Simulation summary

With r2SCAN+rVV10, we obtain for CsSrBrCl2 [I4/mcm, no. 140] a magnetic moment per atom of 0.00 μB per atom.
With r2SCAN+rVV10, we obtain for rutile ZnF2 [P42/mnm] a magnetic moment per atom of 0.00 μB per atom.